Computed values

GGA-PBEsol predicts that C15 HfZn2 in Fd-3m has a largest atomic moment of 0.34 μB, a magnetisation of 0.15 T, a size of the spin polarisation at Fermi level of 36 % and a lead of parallel spins over the best other order of 9 meV per magnetic atom.
r²SCAN predicts that monoclinic V5Ni3P4 in Pm has a largest atomic moment of 0.95 μB, a magnetisation of 0.00 T, a size of the spin polarisation at Fermi level of 0.0 % and a lead of parallel spins over the best other order of -5 meV per magnetic atom.
r²SCAN predicts that monoclinic CrOsAs4 in P2/m has a largest atomic moment of 2.48 μB, a magnetisation of 0.00 T and a lead of parallel spins over the best other order of -213 meV per magnetic atom.
r²SCAN gives BaAc2AgO5 in P4/mbm (remark: the magnetic order is undecided) a largest atomic moment of 0.41 μB, a magnetisation of 0.00 T and a lead of parallel spins over the best other order of -1 meV per magnetic atom.
r²SCAN gives LaNiIrH2 in P-6m2 a largest atomic moment of 0.76 μB, a magnetisation of 0.00 T, a size of the spin polarisation at Fermi level of 0.0 % and a lead of parallel spins over the best other order of -32 meV per magnetic atom.
r2SCAN+rVV10 gives monoclinic LiCrSnSe4 in P2/m a largest atomic moment of 2.91 μB, a magnetisation of 0.00 T and a lead of parallel spins over the best other order of -22 meV per magnetic atom.
rev-vdW-DF2 gives CsReCl4 in P4/mmm a largest atomic moment of 0.42 μB, a magnetisation of 0.00 T and a lead of parallel spins over the best other order of -12 meV per magnetic atom.
GGA-PBE gives LuTcMnAl in F-43m a largest atomic moment of 3.15 μB, a magnetisation of 0.00 T, a size of the spin polarisation at Fermi level of 0.0 % and a lead of parallel spins over the best other order of -33 meV per magnetic atom.